Task: estimate the DFT (r2SCAN) result for Nb diffusion along the Σ5 (210)[001] symmetric tilt grain boundary in fcc Rh (remark: this method missed its lab check).
Answer: diffusion activation energy along [001], including any defect formation 2.17 eV, diffusion activation energy along [1-20], including any defect formation 2.43 eV, activation energy difference relative to bulk diffusion, along the easiest direction -1.50 eV and activation energy in the easiest direction minus the bulk value, plus the segregation energy -1.61 eV

Q: What does DFT (PBEsol) give for C diffusion along the Σ13 (31-40)[0001] symmetric tilt grain boundary in hcp Ru (remark: the same calculation in r2SCAN missed its lab check)?
A: The diffusion activation energy along [0001], including any defect formation is 0.89 eV, the diffusion activation energy along [5-720], including any defect formation is 2.01 eV, the activation energy difference relative to bulk diffusion, along the easiest direction is -0.69 eV and the activation energy in the easiest direction minus the bulk value, plus the segregation energy is -1.99 eV.